DFT results

Compound	Space group	Theory	Volume [Å³ per atom]
Ti2Fe2Pt2GaAl	P-4m2	r²SCAN	14